We ran r²SCAN+rVV10 on a shorted capacitor of polar (Pca21) Hf0.5Zr0.5O2 (001) between O-ended RuO2(100) electrodes (8 cation planes thick, ordered alloy, rutile RuO2 strained to fit the film, abrupt single-domain model, polarization counted from cubic fluorite, with 1/2 H added for each outermost cation at its top interface, polarized toward the top interface, at the interface that the polarization points toward) (remark: not checked against measurements; an electrode reconstructed; the film reconstructed here) and found that its Hf(film)–Ru(electrode) contacts per unit interface area is 6.3 per nm², its min. contact length (film Hf to electrode Ru) is 2.73 Å, its average Hf(film)–Ru(electrode) contact distance is 3.26 Å, its Zr(film)–Ru(electrode) contacts per unit interface area is 6.3 per nm², its min. contact length (film Zr to electrode Ru) is 2.77 Å and its average Zr(film)–Ru(electrode) contact distance is 3.18 Å.